DFT results

At the revPBE level, Al (space group Fm$\bar{3}$m) shows a C$_{44}$ of 34.36 GPa. In the lab, Al (Fm-3m) shows a C44 of 28.2 GPa (300 K).
At the PET-MAD-S 1.6 (machine-learned potential) level, SrCa2F6 (space group P-3m1) shows a C$_{44}$ of 44.43 GPa.